Simulation summary

formula & symmetry & method & remark & formation energy per atom [eV per atom] \\
\hline
SrAu4Sb4 & I4/m & optB88-vdW & doubtful: it includes the strain energy of another functional's geometry & -0.19 \\
TaNbS4 & Cm & SevenNet-0 (machine-learned potential) & doubtful: it includes the strain energy of another functional's geometry & -1.03 \\